Calculated properties

compound & system & method & remark & result \\
\hline
InGaZnO$_4$ (amorphous, low density, 4.75 g/cm³) & O atom (neighbours Ga at 1.83 Å (which has 4 O), Zn at 1.98 Å (4 O), In at 2.09 Å (5 O)), undefected host, quenched structure no. 7, broadening width 1 eV, energies corrected to reproduce the experimental peak in ZnO & r²SCAN with half a core hole & not checked against measurements; a learned potential made the glass & peak cross-section of the O K-edge absorption (1st of 4 peaks) 1.07 Mb; peak cross-section of the O K-edge absorption (2nd of 4 peaks) 0.86 Mb; peak cross-section of the O K-edge absorption (3rd of 4 peaks) 0.73 Mb; peak cross-section of the O K-edge absorption (4th of 4 peaks) 0.49 Mb \\
amorphous In-Ga oxide (In:Ga = 1:5) & O atom (neighbours Ga at 1.86 Å (which has 4 O), Ga at 1.91 Å (5 O), In at 2.14 Å (6 O); 3.73 Å from the defect) at an O vacancy (charge +2; the missing O was bonded to 1 In and 2 Ga; nearest metals Ga at 2.5 Å, In at 2.7 Å, In at 3.4 Å, Ga at 3.6 Å and Ga at 3.7 Å), 1 eV broadening, energy scale calibrated to ZnO's measured peak & LAK with a full core hole on r²SCAN geometries & not checked against measurements; a learned potential made the glass; includes a lasting rearrangement of the glass & peak cross-section of the O K-edge absorption (1st of 3 peaks) 0.92 Mb; peak cross-section of the O K-edge absorption (2nd of 3 peaks) 0.84 Mb; peak cross-section of the O K-edge absorption (3rd of 3 peaks) 0.83 Mb \\
non-crystalline In$_2$O$_3$ & O atom (neighbours In at 2.05 Å (which has 6 O), In at 2.13 Å (6 O), In at 2.14 Å (6 O)), undefected host, quenched structure no. 6, broadening width 1 eV, energies corrected to reproduce the experimental peak in ZnO & r²SCAN with a full core hole & not checked against measurements; a learned potential made the glass & peak cross-section of the O K-edge absorption (1st of 2 peaks) 0.85 Mb; peak cross-section of the O K-edge absorption (2nd of 2 peaks) 0.92 Mb \\
amorphous In-Zn oxide (In:Zn = 2:1) & O atom (neighbours In at 2.08 Å (which has 5 O), In at 2.18 Å (5 O), In at 2.24 Å (6 O), In at 2.53 Å (6 O); 1.98 Å from the defect) at an O vacancy (charge +2; the missing O was bonded to 3 In; nearest metals In at 2.0 Å, In at 2.0 Å, In at 2.2 Å, In at 3.4 Å and In at 3.4 Å), 1 eV broadening, energy scale calibrated to ZnO's measured peak & r²SCAN with a full core hole & not checked against measurements; a learned potential made the glass & peak cross-section of the O K-edge absorption (1st of 4 peaks) 1.10 Mb; peak cross-section of the O K-edge absorption (2nd of 4 peaks) 0.86 Mb; peak cross-section of the O K-edge absorption (3rd of 4 peaks) 0.47 Mb; peak cross-section of the O K-edge absorption (4th of 4 peaks) 0.42 Mb \\
amorphous In-Zn oxide (In:Zn = 1:2) & O atom (neighbours Zn at 1.98 Å (which has 4 O), In at 2.10 Å (5 O), Zn at 2.12 Å (5 O), In at 2.23 Å (5 O)), defect-free, quenched sample 4, 1 eV broadening, energy scale calibrated to ZnO's measured peak & r²SCAN with half a core hole & not checked against measurements; a learned potential made the glass & peak cross-section of the O K-edge absorption (1st of 4 peaks) 1.00 Mb; peak cross-section of the O K-edge absorption (2nd of 4 peaks) 1.07 Mb; peak cross-section of the O K-edge absorption (3rd of 4 peaks) 0.57 Mb; peak cross-section of the O K-edge absorption (4th of 4 peaks) 0.50 Mb \\